According to r2SCAN, monoclinic Na₃HfV₂Se₆ (C2/m) has an average Bader volume of Na of 9.3 Å3, an average Bader volume of Hf of 13.1 Å3, an average Bader volume of V of 11.5 Å3 and an average Bader volume of Se of 32.7 Å3.

According to r2SCAN, orthorhombic CaPd₂Sb (Pnma) has an unscreened plasma frequency of 2.43 eV, a Fermi velocity vF (rms) of 3.97 ×10⁵ m/s, an interconnect figure of merit ρλ of 36.0 ×10⁻¹⁶ Ω m², a minimum unscreened plasma frequency of 1.87 eV, a Drude plasma energy (maximum over directions) of 3.04 eV and an electrical resistivity times electron mean free path (ρ·λ) for transport along the best axis of 25.1 ×10⁻¹⁶ Ω m².

At the r2SCAN level, Ba3CaBi2O9 (P-3m1) shows a principal component of the electric field gradient at the calcium site of -0.66 ×10²¹ V/m², an EFG asymmetry parameter η at the Ca site of 0.00, a magnitude of the Ca quadrupole coupling constant of 0.655 MHz, a frequency of the uppermost Ca NQR line of 0.140 MHz, a principal component of the electric field gradient at the bismuth site of 12.7 ×10²¹ V/m² and an EFG asymmetry parameter η at the Bi site of 0.00.

According to r2SCAN+rVV10, Ca5PuTe6 (C2/m) has a nearest-neighbour Ca–Te distance of 3.16 Å and a nearest-neighbour Pu–Te distance of 3.20 Å.

At the r2SCAN shifted to the HSE06 gap level, Na3Pb2NbS6 (C2/m) shows a na(589 nm) of 1.88, a b-axis refractive index at 589 nm of 1.65 and a RI (λ = 589 nm, ⊥ ab plane) of 2.94.

At the HSE06 level, monoclinic ordered SnTe₀.₅S₁.₅ (C2/m) shows a computed energy gap of 1.1 eV.

In the lab, TlPd3O4 (Fm-3m) shows a density of 8.83 g/cm³ (cubic, calculated from lattice constant, X-ray density). At the r2SCAN level, cubic TlPd₃O₄ (Fm3̄m) shows a modulus of rigidity (G) of 41.3 GPa, a Young's modulus (Y) of 114 GPa, a Poisson's ratio of 0.38, a mass density of 8.77 g/cm^3, a bulk modulus B of 161 GPa and an elastic anisotropy (universal index) of 0.04.

At the r2SCAN level, monoclinic RhPt₇B₃ (Cm) shows a nearest-neighbour Rh–B distance of 2.12 Å and a nearest-neighbour Pt–B distance of 2.14 Å.

According to r2SCAN+U+rVV10, orthorhombic Cs₂NiAuO₄ (Fdd2) has a mean-field estimate of the ordering temperature of 10 K, a Curie–Weiss temperature of -11 K, a magnon band width of 5.4 meV and a max. magnon speed of 4.4 km/s.

According to r2SCAN, monoclinic RbTlPbO₃ (P2₁/m) has a computed direct gap Eg,dir with spin-orbit coupling included of 1.57 eV.

At the r2SCAN level, tetragonal LaRhGeF (P4/nmm) shows a hyperbolic bandwidth of 0.22 eV and an average imaginary part of the interband relative permittivity (800–2500 nm) of 11.

According to r2SCAN+rVV10, orthorhombic OsBr₂Cl₂ (Cmmm) has a formation energy from the elements of -0.5 eV atom⁻¹.

At the r2SCAN+rVV10 level, trigonal Rb₃Mg₂PuCl₉ (P3̄m1) shows a saturation magnetization of 0.17 T.

At the r2SCAN level, orthorhombic ThMoB₄ (Cmmm) shows an interband ε2 at 3 eV of 16 and an interband ε2 at 5 eV of 12.

According to r2SCAN, rhombohedral Rb₂TaPo₃O₁₂ (R3̄m) has an electron occupation of the 4p subshell per rubidium atom of 6.0, a rubidium 4p band centre (filled states only, Fermi level at zero) of -9.94 eV, an electron occupation of the 5d subshell per tantalum atom of 2.3, a tantalum 5d band centre (filled states only, Fermi level at zero) of -4.46 eV, an electron occupation of the 6p subshell per polonium atom of 1.3 and a polonium 6p band centre (filled states only, Fermi level at zero) of -5.87 eV.

According to r2SCAN+rVV10, hexagonal La₃SnN (P6₃/mmc) has a principal component of the electric field gradient at the nitrogen site of -0.53 ×10²¹ V/m², an EFG asymmetry parameter η at the N site of 0.00, a magnitude of the N quadrupole coupling constant of 0.263 MHz and a frequency of the uppermost N NQR line of 0.197 MHz.

According to r2SCAN+rVV10, tetragonal RaClF (P4/nmm) has a nearest-neighbour Ra–F distance of 2.72 Å and a nearest-neighbour Ra–Cl distance of 3.28 Å.

According to r2SCAN shifted to the HSE06 gap with spin–orbit coupling, tetragonal Ba₂InO₃I (P4/nmm) has a no(589 nm) of 2.09 and a nc(589 nm) of 2.14.

At the HSE06 level, cobaltomenite (CoSeO₃·2H₂O) shows a computed energy gap of 4.8 eV.

According to r2SCAN, CaB4O6F2 (P-1) has a density of states effective mass for electrons of 0.67 m_e, an electron effective density of states (Nc) at 300 K of 1.4e+19 per cm³, an energy separation between the two lowest conduction bands of 1.38 eV, an effective hole mass of 14 m_e, a valence band DOS mass of 20 m_e and an effective density of states for holes at T = 300 K of 2.2e+21 per cm³.

According to r2SCAN, hexagonal Y₃RuIn₃Ge₂ (P6̄2m) has a formation energy from the elements of -0.7 eV atom⁻¹.

At the HSE06 level, triclinic Li₄IrO₅ (P1̄) shows a computed energy gap of 2.1 eV.

According to r2SCAN, orthorhombic Sr₂Ag₅Ga₄ (Fmmm) has an electron occupation of the 4d subshell per silver atom of 9.8, a silver 4d band centre (filled states only, Fermi level at zero) of -5.23 eV, an electron occupation of the 4s subshell per gallium atom of 1.4, a gallium 4s band centre (filled states only, Fermi level at zero) of -6.37 eV, an electron occupation of the 4p subshell per gallium atom of 2.6 and a gallium 4p band centre (filled states only, Fermi level at zero) of -2.62 eV.

According to r2SCAN+rVV10, monoclinic RhH₂F₆ (C2/c) has a nearest-neighbour H–F distance of 0.94 Å and a nearest-neighbour Rh–F distance of 1.83 Å.

According to r2SCAN, orthorhombic LTON (I2₁2₁2₁) has an electron band mass of 0.91 m_e.

At the r2SCAN+rVV10 level, monoclinic ordered Sr₃Sb₁.₅P₀.₅ (P2₁/c) shows a hull distance of 54 meV atom⁻¹, an E_coh of 3.57 eV atom⁻¹, a mass density of 3.97 g/cm^3 and a ΔHf (incl. SOC) of -1.214 eV atom⁻¹.

According to r2SCAN, orthorhombic Ca₂IrSi₃ (Fmmm) has a spectral reflectance R(λ) at 450 nm of 37 %, a spectral reflectance R(λ) at 550 nm of 45 %, a spectral reflectance R(λ) at 633 nm of 47 % and a spectral reflectance R(λ) at 650 nm of 48 %.

According to r2SCAN, monoclinic KNaCaMg₅Si₈O₂₂F₂ (C2) has a principal component of the electric field gradient at the fluorine site of -2.01 ×10²¹ V/m² and an EFG asymmetry parameter η at the F site of 0.06.

According to r2SCAN+rVV10, C15H15AsMoO3Si (P-1) has an electron occupation of the 4d subshell per molybdenum atom of 5.2, a VBM-referenced center of mass of the occupied Mo 4d partial DOS of -1.88 eV, an electron occupation of the 1s subshell per hydrogen atom of 0.6, a VBM-referenced center of mass of the occupied H 1s partial DOS of -5.22 eV, an electron occupation of the 3p subshell per silicon atom of 1.5 and a VBM-referenced center of mass of the occupied Si 3p partial DOS of -3.15 eV.

At the r2SCAN+U level, cubic lithium chromite (Fd3̄m) shows a nearest-neighbour Cr–O distance of 2.00 Å and a nearest-neighbour Li–O distance of 2.12 Å.

According to r2SCAN, orthorhombic LaPd₂P (Cmcm) has an average imaginary part of the interband relative permittivity (800–2500 nm) of 22.

At the r2SCAN level, cubic LiMgPtAl (F4̄3m) shows a volume per atom of 15 Å³/atom.